Formula	Space group	System	Method	Remark	Result
C diffusion along the coincidence interface of Rh(111) with Al-terminated α-Al2O3(0001)	-	3:1 coincidence cell, rotation angle 30°, Al2O3 strained by -2.2% and -2.2%	RPBE	the same calculation in r2SCAN missed its lab check; an idealized interface; the cell's two interfaces act on each other across the thin layer	activation enthalpy of diffusion in the [-101] direction, including any defect formation enthalpy 1.22 eV; activation enthalpy of diffusion in the [1-21] direction, including any defect formation enthalpy 1.22 eV; activation energy difference relative to bulk diffusion, along the easiest direction -0.32 eV; Q_gb,min − Q_bulk + E_seg -0.19 eV
unimolecular decomposition of RuOI2(g) to RuI2(g) and O(g)	-	-	r2SCAN-D4//ωB97X-D3(BJ)	not checked against measurements; a ground state's spin is unsure	dissociation energy at 0 K 4.76 eV
amorphous 1:1:2 indium-gallium-zinc oxide	-	Zn atom (bonded to 4 O at 1.93 to 2.11 Å) (the lower in coupling of 2 such), pristine structure from quench run 4	r2SCAN with semicore states	such values missed their lab check; a learned potential made the glass	⁶⁷Zn quadrupole coupling constant (C_Q) -26.6 MHz
gas-phase dissociation SbH2(SMe)⁻ → SbH2⁻ + SMe	-	-	ωB97M-V//ωB97X-D3(BJ)	not checked against measurements	energy of dissociation at 0 K 1.30 eV
C_i in a stack of amorphous Al2O3 between Mo(110) electrodes at 6.2 excess O per square nanometre	-	in the outermost electrode plane at interface 1, 8.9×10¹³ cm⁻²	PBEsol	one site in one model	q_B(C), the net Bader charge -1.37 e
a-Ga-Zn-O (cation ratio Ga:Zn = 1:5)	-	O atom (bonded to 4 Zn; 3.01 Å from the defect) at an O vacancy holding two H (charge +2; as one H on metal and a hydroxyl; the missing O was bonded to 4 Zn; nearest metals Zn at 2.1 Å, Zn at 2.2 Å, Zn at 2.3 Å, Zn at 2.8 Å and Zn at 3.7 Å)	r2SCAN	not checked against measurements; a learned potential made the glass; without the cell's charged background, about 0.2 eV higher per unit of positive charge; with the core hole its sign may differ	initial-state O 1s core-level shift (CLS) from the mean O binding energy in the defect-free film 0.20 eV; O 1s BE shift (initial state only, same atom, defective minus pristine) -0.14 eV
reaction between surface-bound Ta(NH)I5 and one hydrogen adatom to give Ta(NH)I4 and HI, both adsorbed, on the N-terminated (10-11) face of epsilon-phase TaN	-	-	RPBE//rev-vdW-DF2	a pose with a barely broken bond is lower; the barrier may be far too high, as the path may not begin at the reactant's lowest pose; probably too high; only an estimate, as no saddle converged	activation barrier with respect to the separately adsorbed reactants 1.54 eV
cubic molybdenum	Im-3m	tensile loading in the [221] direction, uniaxial stress state	r2SCAN	-	true stress at 15% elongation 26.4 GPa; true stress at 17.5% elongation 29.4 GPa; true stress at 20% elongation 31.7 GPa
O vacancy with added H near the amorphous Al2O3/amorphous InGaZnO4 interface	-	5.1 angstroms inside the Al2O3 (amorphous) from interface 2	r2SCAN	one site in one model; includes a wider rearrangement of the stack; a lower structure may be missing; the passivant doesn't stay bonded at the defect; its depth differs with its charge; not checked against measurements	E_bind of H (isolated-atom reference, positive = stable against loss of the atom), E_F at the amorphous InGaZnO4 VBM 4.33 eV; binding energy of H relative to a free H atom (positive if bound), Fermi level at midgap of amorphous InGaZnO4 3.58 eV; E_b(H) at E_F = E_C of a-InGaZnO4 (vs. free H atom, E_b > 0 means bound) 2.82 eV
Al(Me-AMD)(C2H5)2 adsorbed on Al/Sc-terminated Al3Sc(111)	-	Me-amd: N,N'-dimethylacetamidinate	rev-vdW-DF2	-	ΔZPE of adsorption 0.04 eV; q_Bader(ads) -0.67 e; ΔΦ (after minus before adsorption) at one adsorbate per 2.03 nm² -0.64 eV; wavenumber of the stiffest harmonic adsorbate mode 3085 cm⁻¹
the gas-phase dissociative ionization e⁻ + SO2H2 → S(O)H2⁺ + O + 2 e⁻	-	-	PBE0-D3(BJ)//ωB97X-D3(BJ)	not checked against measurements	0 K thermochemical limit for the reaction 14.26 eV
reaction between surface-bound NH and O that leaves OH and N adsorbed on a PtSi(011) surface terminated by silicon (axis lengths b < a < c)	-	-	rev-vdW-DF2	not checked against measurements; the surface itself rearranges	ΔE_r (each adsorbed species calculated separately) 0.24 eV
CoCp2 adsorbed on bare monoclinic HfO2(-111)	-	0.76 intact molecules per nm²	r2SCAN+rVV10	-	total Bader charge summed over the adsorbate atoms, net of nuclear charge 0.07 e; vacuum level shift ΔE_vac due to adsorption -0.71 eV; absolute value of the Hirshfeld magnetic moment on the adsorbate 0.94 μ_B
proton dissociation step [Pd(NH3)(H2O)3]^2+ <=> [Pd(NH3)(OH)(H2O)2]^+ + H^+ in water	-	-	r2SCAN-D4/SMD//B3LYP-D4 with 12 explicit outer waters	the same calculation in ωB97M-V/SMD missed its lab check; the method's mean absolute error on like measurements is 2.6 log units	dissociation constant (pKa, 25 °C) 0.1
equilibrium H3P2O7⁻(aq) ⇌ H2P2O7²⁻(aq) + H⁺(aq)	-	ligand, in any protonation state: pyrophosphate	LC-ωPBE-D3(BJ)/SMD//B3LYP-D4 with no outer waters and a literature proton hydration energy	the same calculation in ωB97M-V/SMD missed its lab check; the method's mean absolute error on like measurements is 3.8 log units	dissociation constant (pKa, 25 °C) 3.0
the gas-phase dissociative ionization e⁻ + RuF → Ru + F⁺ + 2 e⁻	-	-	CCSD(T)//ωB97X-D3(BJ)	not checked against measurements; includes a large, rough spin-orbit shift; an atom's spin-orbit lowering may be too small	0 K thermochemical limit for the reaction 21.59 eV
gas-phase fragmentation of YCl2I⁺ to I⁺ and neutral YCl2	-	-	ωB97M-V//ωB97X-D3(BJ)	not checked against measurements; includes a large, rough spin-orbit shift	energy of dissociation at 0 K 4.66 eV
amorphous SiO2 with 4.1 OH per nm²	-	reaction C4H12NOSi* + H* → C4H13NOSi at a full inhibitor layer of bis(dimethylamino)dimethylsilane (bound by SiMe2(NMe2)2 + H* → SiC4H12N* + C2H7N; 2.1 per nm²), 1.45 nm² cell	transition-state theory on rev-vdW-DF2//r2SCAN+rVV10	r2SCAN+rVV10 missed its lab check on layers' densities and losses; a lower path may exist; one patch of a glass that a learned potential made; the products lie above the transition state; the slab has a lower form	Arrhenius parameter E_a for the forward rate constant at 250 °C 1.48 eV; log10 k_fwd (k_fwd in s⁻¹) at 250 °C -1.5
the aqueous oxidation of the Si-H bond of Si-H at a corner of a ten-atom cage cut from silicon and capped with H, as on a (111) face (a cluster model of silicon) by peracetic acid	-	3 further explicit waters, etchant at 1 mol/L, one-step oxidation	ωB97M-V/C-PCM//B3LYP-D4	this method missed its lab check; B3LYP-D4 and ωB97M-V disagree, so the saddle may be misplaced; probably too high, as this functional overestimates saddles with a long O-O bond	ΔG‡(25 °C, largest rise from reactants or any earlier minimum) 146.4 kJ/mol; log10 of the reaction rate per bond in 1/s from the Eyring equation at 25 °C with 1 M etchant -12.9
w-aluminum nitride	-	Be-on-Al substitution neighboring a C-on-N substitution, charge 0, C3v symmetry, atom: the defect's C, with 3 Al as neighbours	r2SCAN	-	highest local vibrational mode (LVM) frequency with only this atom allowed to move 722 cm⁻¹; ν̃_E (intermediate-stiffness axis, all other atoms fixed) 721 cm⁻¹; Einstein wavenumber along the softest principal axis (all other atoms fixed) 412 cm⁻¹
gas-phase reaction SiH2I2 → SiI2 + H2	-	-	CCSD(T)//PBE0-D3(BJ)	-	molar enthalpy of reaction, Δ_rH_m, at 298 K 137.1 kJ/mol
an isolated pair of neutral K and Lu atoms	-	lowest electronic state found, relative to the separate atoms	scalar-relativistic ωB97M-V	not checked against measurements	energy relative to the separated atoms at R = 0.7 Å 575.2 eV; energy relative to the separated atoms at R = 0.8 Å 351.3 eV; energy relative to the separated atoms at R = 0.9 Å 219.7 eV; energy relative to the separated atoms at R = 1 Å 142.9 eV; energy relative to the separated atoms at R = 1.1 Å 94.77 eV; energy relative to the separated atoms at R = 1.2 Å 64.54 eV
clean (0001) surface of ruthenium	-	reaction Ru(PhEt)(Et-chd) → Ru(PhEt)* + Et-chd* (Ru(PhEt)(Et-chd) = (1-ethyl-1,4-cyclohexadiene)(ethylbenzene)ruthenium) at a full inhibitor layer of aniline (bound by aniline → C6H6N* + ½ H2; 1.9 per nm²), 1.57 nm² supercell	optB88-vdW//r2SCAN+rVV10	not checked against measurements; a spectator ligand has slipped on or left its metal; its electronic state is in doubt; the inhibitors move aside, over an unknown barrier	reaction energy from the separated reactants to the adsorbed products -0.52 eV
gas-phase dissociation ZnMe(dmae) → Zn(dmae) + CH3	-	dmae: 2-dimethylaminoethoxo	r2SCAN-D4//ωB97X-D3(BJ)	not checked against measurements	dissociation energy at 0 K 2.96 eV
freestanding (011)-oriented ZrO2 thin film 8 cation layers thick, cut from the ferroelectric orthorhombic Pca2_1 phase	-	bulk P along [001], 3 surface oxygen per face per 38 Å² cell replaced, each by 2 fluorine atoms	r2SCAN+rVV10	not checked against measurements	mean bond length of F bound to 3 cations (inside the film) 2.26 Å; mean Bader charge of F bound to 3 cations (inside the film) -0.81 e
second transition state in the aqueous cleavage of the Si-Si bond of SiH2(SiH3)-SiH3 (a cluster model of silicon) by F⁻	-	1 further explicit water, etchant at 1 mol/L, associative path; at this point: Si-Si breaks	B3LYP-D4/C-PCM	-	length of the Si–Si bond to the leaving group 3.707 Å; absolute value of the imaginary frequency 167 cm⁻¹
amorphous TiO2 with 4.1 OH per nm²	-	reaction O-[C5H13O2Si]* + Hf(NMe2)4 → O-Hf(NMe2)3* + [C5H13O2Si]NMe2* (Hf(NMe2)4 = tetrakis(dimethylamido)hafnium) at a full inhibitor layer of trimethoxy(propyl)silane (bound by Si(nPr)(OMe)3 + H* → SiC5H13O2* + CH4O; 2.0 per nm²), less one molecule per cell,, 1.46 nm² cell, gas at 10 Pa	transition-state theory on optB88-vdW//r2SCAN+rVV10	not checked against measurements; an unconfirmed saddle; one patch of a glass that a learned potential made; with estimated vibrations	log10 k_fwd (k_fwd in s⁻¹, adsorbed reactant) at 250 °C -4.8
α-Al2O3 (0001), hydroxylated to 15.3 bridging OH per nm², with 0.7 HCl adsorbed per nm²	-	reaction HCl(g) → HCl(surface, split or whole), 1.37 nm² surface cell	HSE06//r2SCAN+rVV10	not checked against measurements	integral reaction energy at this coverage, averaged from zero coverage -0.82 eV
pristine iridium (111) substrate	-	C atom (in CO; bonded to O, and to Ir of the surface; one of 2 alike) of reacted Cr(CO)6 (split into C4CrO4 (on Ir) and 2 × CO (on Ir)), adsorption density 0.98 nm⁻²	r2SCAN on r2SCAN+rVV10 geometries	other products may be lower	ground-state Bader charge of C 1.01 e; final-state partial charge on C from Bader analysis, including the charge of the core hole 0.32 e; adsorbate's uptake of Bader electrons in response to core ionisation (overstates the charge transfer) 1.12
bare W(110)	-	reaction SiMe2(nOct)(NMe2) → C12H28NSi* + H* (by C-H scission; SiMe2(nOct)(NMe2) = (dimethylamino)dimethyl(octyl)silane), 1.48 nm² cell	optB88-vdW//r2SCAN+rVV10	not checked against measurements	energy of the adsorbed products relative to the separated reactants, with surface annealing -2.69 eV
diamond cubic silicon	-	substitutional Sb neighboring a single vacancy, charge 0, spin 1/2, about Cs symmetry, nucleus: Si with 4 Si at 2.34 to 2.38 Å, 5.92 Å from the atom with the most spin, mean of 2 alike	r2SCAN on HSE06 geometries	the ground state is unsure; the isotropic part lacks core polarization	isotropic hyperfine interaction with the ²⁹Si nucleus -14.3 MHz; anisotropic ²⁹Si hyperfine constant b (A∥ = a + 2b) -2.87 MHz
amorphous 3:1:2 indium-gallium-zinc oxide	-	O atom (neighbours Zn at 1.97 Å (which has 5 O), In at 2.10 Å (5 O), In at 2.18 Å (5 O), In at 2.27 Å (5 O); 2.55 Å from the defect) at an O vacancy holding one H (charge +1; as H on metal; the missing O was bonded to 4 In; nearest metals In at 2.1 Å, In at 2.3 Å, In at 2.3 Å, In at 2.5 Å and Ga at 3.5 Å)	r2SCAN ΔSCF	not checked against measurements; a learned potential made the glass; without the cell's charged background, about 0.2 eV higher per unit of positive charge	O 1s BE shift vs. mean O BE of the defect-free film 0.14 eV